Computed values

Within GGA-PBE, orthorhombic TiPd martensite (uniaxially strained by +4.5% along [010]) is found to have a density of states within about 0.2 eV of the Fermi energy of 1.443 states/eV per atom, an average Fermi velocity of 2.528 10⁵ m/s, a strain energy per atom of 16.73 meV per atom and a uniaxial stress σ (positive in tension) of 6.196 GPa.
Within LAK, Ti4NbN5 [C2/m] (biaxially strained by +2.25% in the (100) plane) is found to have a density of states within about 0.2 eV of the Fermi energy of 0.437 states/eV per atom.